Calculated properties

When *CH₃NCH₂ + *O → *CH₃NCH + *OH on Mo(110) is calculated with RPBE//rev-vdW-DF2 (remark: not checked against measurements), the surface reaction energy ΔE, each adsorbate in its own cell is 0.51 eV.
When the etch step (*Ge)SiCl3 → *GeCl + SiCl2(g) (SiCl2 leaving; once the site has reacted with 2 HCl) on Si0.5Ge0.5(100)-(2×1), with one Cl on each dimer atom (at the Si that starts bonded to Cl at 2.03, Cl at 2.03, Cl at 2.04 and Ge at 2.43 Å, whose 2.03 Å bond breaks, whose 2.43 Å bond breaks, 1.22 nm² cell) is calculated with RPBE//r²SCAN+rVV10 (remark: r2SCAN+rVV10 missed its lab check on desorption; includes the strain of a crowded layer; may include the relief of strain in an etched pit; one random arrangement of the alloy), the net energy change of the reaction ending in isolated products is 0.39 eV and the desorption energy of the gas-phase product is -0.32 eV.